crystal  space group  system  theory  remark  result
L12 Fe₃Ga  -  Ir incorporated on the Ga sublattice (IrGa), 1 in 8  PBEsol+DMFT  -  largest lasting moment of a d shell in the paramagnet 1.827 μB; largest instantaneous moment of a d shell 2.352 μB
RuZr₄  I4/m, no. 87  neutral Ru antisite on the Zr site (RuZr), 25-atom cell  PBEsol+DMFT  -  largest lasting moment of a d shell in the paramagnet 0.092 μB; largest instantaneous moment of a d shell 1.542 μB
MnFe2Al  I4/mmm  -  PBEsol+DMFT  -  largest lasting moment of a d shell in the paramagnet 2.319 μB; largest instantaneous moment of a d shell 2.784 μB
LaNiO₃  R3̄c, no. 167  vanadium incorporated on the La sublattice, 1 in 8  PBEsol+DMFT  -  largest lasting moment of a d shell in the paramagnet 0.929 μB; largest instantaneous moment of a d shell 1.486 μB
L12 Fe₃Ge  -  Cd incorporated on the Ge sublattice (CdGe), 1 in 8  PBEsol+DMFT  -  largest lasting moment of a d shell in the paramagnet 1.606 μB; largest instantaneous moment of a d shell 2.226 μB
(112̄0) Fe₅Mn₃ surface  R3̄m, no. 166  3.6 Å film  PBEsol+DMFT  not the ground state  largest lasting moment of a d shell in the paramagnet 1.520 μB; largest instantaneous moment of a d shell 2.493 μB; mass enhancement of the quasiparticles 3.012
Ga₃VZn₃  R3̄m, no. 166  -  PBEsol+DMFT  -  largest lasting moment of a d shell in the paramagnet 0.174 μB; largest instantaneous moment of a d shell 1.962 μB; mass enhancement of the quasiparticles 1.149
VPt2Se4Te2  C2/m  -  PBEsol+DMFT  -  largest lasting moment of a d shell in the paramagnet 1.995 μB; largest instantaneous moment of a d shell 2.464 μB
BRh₆Ti₂  Fm3̄m, no. 225  -  PBEsol+DMFT  -  largest lasting moment of a d shell in the paramagnet 0.086 μB; largest instantaneous moment of a d shell 1.549 μB
Cu2InO4  I41/a  -  PBEsol+DMFT  -  largest lasting moment of a d shell in the paramagnet 0.327 μB; largest instantaneous moment of a d shell 0.862 μB
(0 0 1) Co₅Ir₂ surface  C2/m, no. 12  5.6 Å film  PBEsol+DMFT  -  largest lasting moment of a d shell in the paramagnet 1.187 μB; largest instantaneous moment of a d shell 1.782 μB; mass enhancement of the quasiparticles 2.497
Ba4Mn3NiAs4N2  P1  -  PBEsol+DMFT  -  largest lasting moment of a d shell in the paramagnet 3.630 μB; largest instantaneous moment of a d shell 3.794 μB
F₆NaRhSr  P312, no. 149  neutral O at an interstitial site (Oᵢ), 27-atom cell  PBEsol+DMFT  -  largest lasting moment of a d shell in the paramagnet 0.262 μB; largest instantaneous moment of a d shell 1.088 μB
cubic calcium metasilicate perovskite  Pm3̄m, no. 221  Nb incorporated on the Ca sublattice (NbCa), 1 in 8  PBEsol+DMFT  -  largest lasting moment of a d shell in the paramagnet 2.820 μB; largest instantaneous moment of a d shell 2.902 μB
Mo3Co2N  P4132  neutral N vacancy, 24-atom cell  PBEsol+DMFT  -  largest lasting moment of a d shell in the paramagnet 0.572 μB; largest instantaneous moment of a d shell 1.769 μB
FeInMn₂N  P4/mmm, no. 123  neutral Fe vacancy (VFe), 30-atom cell  PBEsol+DMFT  -  largest lasting moment of a d shell in the paramagnet 3.203 μB; largest instantaneous moment of a d shell 3.443 μB
Ga₄V₂Zr  I4/mmm, no. 139  Ta incorporated on the Zr sublattice (Ta_Zr), 1 in 4  PBEsol+DMFT  -  largest lasting moment of a d shell in the paramagnet 0.266 μB; largest instantaneous moment of a d shell 1.905 μB
C₃Cr₂N₃Ti₄  P3m1, no. 156  -  PBEsol+DMFT  -  largest lasting moment of a d shell in the paramagnet 2.165 μB; largest instantaneous moment of a d shell 2.617 μB
A15 Nb₃Pt  -  Ni incorporated on the Pt sublattice (NiPt), 25% Ni  PBEsol+DMFT  -  largest lasting moment of a d shell in the paramagnet 0.149 μB; largest instantaneous moment of a d shell 1.739 μB
CoNiSi₂V₂  P4̄m2, no. 115  neutral Co vacancy (Vac_Co), 24-atom cell  PBEsol+DMFT  -  largest lasting moment of a d shell in the paramagnet 0.398 μB; largest instantaneous moment of a d shell 1.905 μB
AlB2-type VB2  P6/mmm  Na substituting for V, 1 in 8  PBEsol+DMFT  -  largest lasting moment of a d shell in the paramagnet 0.144 μB; largest instantaneous moment of a d shell 1.772 μB
NiAlNO  P4/nmm  (100) surface, 5.3 Å film  PBEsol+DMFT  -  largest lasting moment of a d shell in the paramagnet 0.265 μB; largest instantaneous moment of a d shell 1.186 μB; mass enhancement of the quasiparticles 1.469
(1 1 0) FeGaMnMo surface  F4̄3m, no. 216  4.1 Å film  PBEsol+DMFT  -  largest lasting moment of a d shell in the paramagnet 2.336 μB; largest instantaneous moment of a d shell 2.888 μB
AlMoV₄  P4/mmm, no. 123  Zn incorporated on the Al sublattice (Zn_Al), 1 in 4  PBEsol+DMFT  -  largest lasting moment of a d shell in the paramagnet 0.278 μB; largest instantaneous moment of a d shell 1.964 μB
Co₂NiTe₆  P3̄1m, no. 162  -  PBEsol+DMFT  -  largest lasting moment of a d shell in the paramagnet 0.068 μB; largest instantaneous moment of a d shell 1.320 μB; mass enhancement of the quasiparticles 1.137
Co₄PdZr  F4̄3m, no. 216  -  PBEsol+DMFT  -  largest lasting moment of a d shell in the paramagnet 0.715 μB; largest instantaneous moment of a d shell 1.574 μB
Ba₂O₉Ti₅  P4/mmm, no. 123  -  PBEsol+DMFT  -  largest lasting moment of a d shell in the paramagnet 0.258 μB; largest instantaneous moment of a d shell 1.442 μB
L21 AlCo₂Ti  -  Si incorporated on the Al sublattice (SiAl), 1 in 8  PBEsol+DMFT  -  largest lasting moment of a d shell in the paramagnet 0.376 μB; largest instantaneous moment of a d shell 1.582 μB
(1 0 0) Fe₃Ni₂Pt surface  Pmma, no. 51  3.6 Å film  PBEsol+DMFT  -  largest lasting moment of a d shell in the paramagnet 2.795 μB; largest instantaneous moment of a d shell 2.931 μB
CdMg₂MnS₂Te₂  Cm, no. 8  -  PBEsol+DMFT  -  largest lasting moment of a d shell in the paramagnet 4.830 μB; largest instantaneous moment of a d shell 4.848 μB
Ni₅Pt₂  C2/m, no. 12  -  PBEsol+DMFT  -  largest lasting moment of a d shell in the paramagnet 0.329 μB; largest instantaneous moment of a d shell 1.055 μB; mass enhancement of the quasiparticles 1.927
(101̄0) Al₄Fe₃Mn₂ surface  P3̄m1, no. 164  3.5 Å film  PBEsol+DMFT  -  largest lasting moment of a d shell in the paramagnet 3.501 μB; largest instantaneous moment of a d shell 3.634 μB